Simulation summary

single W adatom on the Al(111) surface whose outermost layer is one-quarter Ta; r2SCAN+rVV10 (remark: the adatom is metastable, as it's lower once it enters or rearranges the surface; the added element's arrangement is assumed); d_min(adatom–Ta) at the lowest-energy adsorption site: 2.39 Å; adatom height at the lowest-energy site, relative to the outermost atom of the clean surface: 1.65 Å; net atomic charge from Bader analysis at the most stable site: -1.87 e; magnitude of the adatom's Hirshfeld magnetic moment (spin only) at the lowest-energy site: 0.00 μ_B
single W adatom on the Cu(100) surface whose outermost layer is one-quarter Ta; r2SCAN+rVV10 (remark: a lower site may have been missed; probably depends on the cell's size; the added element's arrangement is assumed); nearest Ta neighbor distance in the transition-state geometry of the most favorable hop: 2.34 Å; height h at the TS of the most favorable hop, above the top atom of the clean surface: 1.26 Å; Bader charge at the transition state for the most favourable hop: 0.05 e; absolute value of the Hirshfeld-projected spin moment on the adatom, easiest-hop TS: 0.00 μ_B